DFT-PBEsol run on A15 elemental iron, +2.4% biaxial strain in (001), no Poisson relaxation (remark: without LO-TO splitting) finished: ω_max(Γ) = 353 cm^-1
PET-OMat-S (machine-learned potential) run on La3FeSb [P4mm] (remark: without LO-TO splitting) finished: ω_max(Γ) = 159 cm^-1
hybrid DFT (HSE06) run on VRh7 [No. 225] (remark: without LO-TO splitting) finished: ω_max(Γ) = 267 cm^-1
DFT (r2SCAN) run on KMgCuSe2 [No. 13], under 4 GPa pressure (remark: without LO-TO splitting) finished: ω_max(Γ) = 387 cm^-1
DFT (LDA) run on AgAuS2 [No. 12], under uniaxial strain of +2% in the [100] direction (remark: without LO-TO splitting) finished: ω_max(Γ) = 321 cm^-1
PET-OMAD-S (machine-learned potential) run on lithium tetraselenophosphate (Li3PSe4) [No. 215] (remark: without LO-TO splitting) finished: ω_max(Γ) = 454 cm^-1
DFT (r2SCAN) run on MgSe2 [No. 58] (remark: without LO-TO splitting) finished: ω_max(Γ) = 279 cm^-1
DFT-PBEsol run on CoMn3Ni4 [No. 123] (remark: not the ground state; without LO-TO splitting) finished: ω_max(Γ) = 285 cm^-1
DFT-PBEsol run on Na2TaSBr5 [No. 107] (remark: without LO-TO splitting) finished: ω_max(Γ) = 468 cm^-1
DFT (r2SCAN) run on Hf2GaN [No. 194] (remark: without LO-TO splitting) finished: ω_max(Γ) = 533 cm^-1
DFT-PBEsol run on Cd3HgSe4 [P-43m] (remark: without LO-TO splitting) finished: ω_max(Γ) = 182 cm^-1
DFT (r2SCAN) run on NiCoO2 [No. 166], (0001)-plane biaxial strain: +1.2% (remark: without LO-TO splitting) finished: ω_max(Γ) = 750 cm^-1